bare Mo(110) surface, C atom (bonded to 3 H and C, and to Mo of the surface) of intact adsorbed acetylacetone (enol), 0.89 nm⁻² coverage by PBEsol ΔSCF on r2SCAN+rVV10 geometries (remark: not checked against measurements) => core-level C 1s binding-energy shift (relative to C bonded to 3 H and C in gaseous Hacac, 1.49 Å from its heavy neighbour, after adding the adsorbate-free surface's work function) -1.35 eV
hydroxylated (-111) face of monoclinic-phase HfO₂ bearing 2.3 terminal and 2.3 bridging OH groups per square nanometer, C atom (in C6H15O3Si; bonded to 3 H and C; one of 3 alike) of the adsorbed product of the step O-H* + Si(OEt)4 → O-Si(OEt)3* + EtOH, 0.76 nm⁻² coverage by r2SCAN ΔSCF on r2SCAN+rVV10 geometries (remark: not checked against measurements; the product may have lower forms) => core-level C 1s binding-energy shift (relative to C bonded to 3 H and C in gaseous Si(OEt)4) -0.72 eV, initial-state part of the C 1s shift (relative to C bonded to 3 H and C in gaseous Si(OEt)4) 0.27 eV, final-state (screening) part of the C 1s shift (relative to C bonded to 3 H and C in gaseous Si(OEt)4) -0.99 eV
hydroxylated α-cristobalite SiO₂(101) (single silanols, 4.9 OH/nm²), C atom (bonded to H, 2 C and Mg; one of 8 alike) of intact adsorbed Mg(EtCp)2, 0.61 nm⁻² coverage by HSE06 ΔSCF on r2SCAN+rVV10 geometries (remark: not checked against measurements) => core-level C 1s binding-energy shift (relative to C bonded to H, 2 C and Mg in gaseous Mg(EtCp)2, 1.42, 1.42 and 2.32 Å from its heavy neighbours) -0.96 eV
bare Si(100) p(2×2) surface with tilted dimers, C atom (bonded to O and 2 C, and to Si of the surface) of intact adsorbed acetone, 0.85 nm⁻² coverage by r2SCAN ΔSCF on r2SCAN+rVV10 geometries (remark: not checked against measurements) => core-level C 1s binding-energy shift (relative to C bonded to O and 2 C in gaseous acetone) -3.24 eV, initial-state part of the C 1s shift (relative to C bonded to O and 2 C in gaseous acetone) -0.05 eV, final-state (screening) part of the C 1s shift (relative to C bonded to O and 2 C in gaseous acetone) -3.19 eV
bare NiAl(110), C atom (bonded to 3 H and N; one of 3 alike) of intact adsorbed AlH3(NMe3), coverage 1.08 per nm² by r2SCAN ΔSCF on r2SCAN+rVV10 geometries (remark: not checked against measurements; the hole is probably overscreened in this small cell; a charge-transfer final state, so the main line may lie higher) => core-level C 1s binding-energy shift (relative to C bonded to 3 H and N in gaseous AlH3(NMe3), after adding the adsorbate-free surface's work function) -0.08 eV, final-state (screening) part of the C 1s shift (relative to C bonded to 3 H and N in gaseous AlH3(NMe3), after adding the adsorbate-free surface's work function) -1.43 eV
NH₂/NH-terminated β-Si₃N₄(0001) with 6.0 NH₂ nm⁻² and 6.0 NH nm⁻², C atom (bonded to 3 H and Zn; one of 2 alike) of intact adsorbed ZnMe2, 0.67 nm⁻² coverage by r2SCAN ΔSCF on r2SCAN+rVV10 geometries (remark: not checked against measurements) => core-level C 1s binding-energy shift (relative to C bonded to 3 H and Zn in gaseous ZnMe2) -2.36 eV, initial-state part of the C 1s shift (relative to C bonded to 3 H and Zn in gaseous ZnMe2) -1.27 eV, final-state (screening) part of the C 1s shift (relative to C bonded to 3 H and Zn in gaseous ZnMe2) -1.09 eV
bare Ir(111) surface, C atom (bonded to 3 H and C) of intact adsorbed EtSH, 0.98 nm⁻² coverage by RPBE ΔSCF on r2SCAN+rVV10 geometries (remark: not checked against measurements) => core-level C 1s binding-energy shift (relative to C bonded to 3 H and C in gaseous EtSH, after adding the adsorbate-free surface's work function) -0.97 eV
SiO2 on diamond(111), C atom (bonded to 4 C at 1.54 to 1.55 Å; 1.2 Å into the diamond from the interface) in a stack by r2SCAN ΔSCF on HSE06 geometries (remark: atoms' shifts narrowly missed their lab check; one small model of the interface) => core-level C 1s binding-energy shift (relative to the mean line inside the diamond) -0.22 eV
bare Co(0001) surface, C atom (bonded to O and Mo, and to 2 Co of the surface) of intact adsorbed Mo(CO)6, 1.19 nm⁻² coverage by PBEsol ΔSCF on r2SCAN+rVV10 geometries (remark: not checked against measurements; at best metastable, as a reacted form is lower) => chemical shift ΔEb of the C 1s photoelectron line after adding the work function of the surface without adsorbates, taking C attached to O and Mo in gas-phase Mo hexacarbonyl as zero -2.51 eV
AlN(10-10) surface with every topmost Al capped by one NH₂ and every topmost N by one H, C atom (in C2H7AlN; bonded to 3 H and C) of the adsorbed product of the step N-AlEt2* + NH3 → N-AlEt(NH2)* + C2H6 (earlier: AlEt3 monomer binds at N-H and loses Et as C2H6), 1.08 nm⁻² coverage by PBEsol ΔSCF on r2SCAN+rVV10 geometries (remark: not checked against measurements; the product may have lower forms) => ΔEB(C 1s) relative to C bound to 3 H and C in the free Al(C2H5)3 molecule -1.24 eV
bare NiSi (010) substrate (Pnma axes, b < a, c), C atom (bonded to H and 2 C, and to Si of the surface; one of 3 alike) of intact adsorbed benzene, 0.89 nm⁻² coverage by PBEsol ΔSCF on r2SCAN+rVV10 geometries (remark: not checked against measurements; the thin slab distorts; the surface is metastable, as it has a lower form) => core-level C 1s binding-energy shift (relative to C bonded to H and 2 C in gaseous C6H6, after adding the adsorbate-free surface's work function) -1.05 eV
O-precovered Ru(0001) (0.25 ML, hcp sites, 2×2), C atom (bonded to H, O and 2 C) of intact adsorbed iPrOH, 0.99 nm⁻² coverage by r2SCAN ΔSCF on r2SCAN+rVV10 geometries (remark: not checked against measurements) => core-level C 1s binding-energy shift (relative to C bonded to H, O and 2 C in gaseous iPrOH, after adding the adsorbate-free surface's work function) -0.60 eV, initial-state part of the C 1s shift (relative to C bonded to H, O and 2 C in gaseous iPrOH, after adding the adsorbate-free surface's work function) 1.47 eV, final-state (screening) part of the C 1s shift (relative to C bonded to H, O and 2 C in gaseous iPrOH, after adding the adsorbate-free surface's work function) -2.07 eV